DFT results

1. Ni2AuSn4 (R-3m), (10-10) top surface, current in that plane and perpendicular to [-12-10], single crystal with fully diffuse surfaces: r2SCAN + a Boltzmann size-effect model (remark: not checked against measurements; its bulk resistivity comes from a calculation that missed its lab check) square-wire resistivity at 295 K (5 nm wide) 95.3 μΩ cm, square-wire resistivity at 295 K (10 nm wide) 55.8 μΩ cm, square-wire resistivity at 295 K (20 nm wide) 36.2 μΩ cm